compound; case; theory; remark; orders of magnitude by which uptake on W(110) is faster than on Si₃N₄ at 150 °C; orders of magnitude by which uptake on W(110) is faster than on Si₃N₄ at 250 °C; orders of magnitude by which uptake on W(110) is faster than on Si₃N₄ at 350 °C
bare W(110) versus amorphous Si3N4 with 4.3 NH2 and 4.3 NH per nm²; "initial uptake of bis(ethylbenzene)molybdenum after the inhibitor 3-hexyne (100 Pa; a layer with a one-molecule gap in each cell wherever it stays), precursor at 10 Pa"; transition-state theory on rev-vdW-DF2//r²SCAN+rVV10 (no better than guessing on published processes); "this method missed its lab check on sticking probabilities; first steps on ideal surfaces, not a film's selectivity; one patch of a glass that a learned potential made; the slab has a lower form; this approach missed its lab check on selectivity; uptake on Si3N4 is rough; uptake on W(110) is rough"; 16.2; 13.1; 11.0